Calculated properties

triclinic NbSe₂Cl₂ [#2] by HSE → calculated band-gap energy 1.88 eV
rhombohedral Cd₂TlCl₇ [#166] by HSE → calculated band-gap energy 1.59 eV
cubic TlKSiF₆ [#216] by HSE → calculated band-gap energy 7.07 eV
orthorhombic copper zinc silicon sulfide [#62] by r2SCAN+rVV10 → calculated band-gap energy 1.65 eV; vs expt.: Cu2ZnSiS4 (α, orthorhombic): band gap 3.04 eV
triclinic WMgO₃ [#2] by HSE06 with spin-orbit coupling → calculated band-gap energy 1.54 eV
rhombohedral GeNF [#166] by HSE → calculated band-gap energy 4.76 eV
monoclinic ReNbO₆ [#5], start: r²SCAN by GW (G₀W₀@r2SCAN) → calculated band-gap energy 2.86 eV
tetragonal BiKF₄ [#141] by HSE → calculated band-gap energy 5.97 eV
monoclinic AlCsTe₂ [#15] by HSE → calculated band-gap energy 2.78 eV
Ir3Se8 [R-3] by r²SCAN → calculated band-gap energy 0.00 eV
orthorhombic MgYLaBaPo₅ [#36] by HSE → calculated band-gap energy 1.14 eV
TiPdPb [F-43m] by HSE → calculated band-gap energy 0.60 eV
cubic CaNaAs [#216] by HSE → calculated band-gap energy 2.36 eV
monoclinic SnB₂O₅ [#5] by HSE → calculated band-gap energy 5.35 eV
antiperovskite lithium oxychloride by optB86b-vdW → calculated band-gap energy 4.92 eV
orthorhombic BaLi₂O₂ [#62] by r²SCAN → calculated band-gap energy 3.86 eV